DFT results

As4 Bi1 Ga4 In4 Sb3 (R3m); LDA; enthalpy of mixing ΔH_mix from the R3m end members InGaAsBi and InGaAsSb: 0.959 meV atom⁻¹
In2Ga2As2BiSb (Pm); LDA+SOC (remark: doubtful: it includes the strain energy of another functional's geometry); enthalpy of mixing ΔH_mix from the R3m end members InGaAsBi and InGaAsSb: 4.005 meV atom⁻¹